DD-RSH-CAM run on cubic ordered Mg0.25Zn0.75Se (P-43m), Nb_Mg defect, chemically ordered alloy finished: distance from the Nb atom to its nearest neighbour, Se (charge +3) = 2.41 Å, displacement of the Nb atom from the lattice site (charge +3) = 0.02 Å, distance from the Nb atom to its nearest neighbour, Se (charge +2) = 2.46 Å, displacement of the Nb atom from the lattice site (charge +2) = 0.01 Å, distance from the Nb atom to its nearest neighbour, Se (charge 0) = 2.58 Å, displacement of the Nb atom from the lattice site (charge 0) = 0.23 Å